ScZr$_{4}$TiSi$_{4}$ (P4/m, #83) | HSE06 | calculated bandgap 0.00 eV
C$_{6}$H$_{6}$BrN (P2$_{1}$/m, #11) | MS1 | calculated bandgap 4.10 eV
YBiCu2Te4 (P2/m) | PBEsol | calculated bandgap 0.92 eV
BiSb$_{3}$P$_{4}$Se$_{4}$ (P1, #1), on the lattice of BiSb3P4S4 | B3PW91 | calculated bandgap 1.30 eV
KZnF$_{3}$ (Pm$\bar{3}$m, #221), on the lattice of KPdF3 | PBEsol | calculated bandgap 3.34 eV
NiAgSn$_{8}$ (C222, #21) | r2SCAN+rVV10 | calculated bandgap 0.00 eV
Cu2CdSnS4 (P1) | WC | calculated bandgap 0.00 eV; vs lab value: Cu2CdSnS4 (I-42m): optical gap = 1.37 eV
Mn$_{2}$IrRh$_{2}$PtAl$_{2}$ (P$\bar{4}$m2, #115), P-4m2 order with 33% unlike pairs | PBEsol+DMFT | calculated bandgap 0.00 eV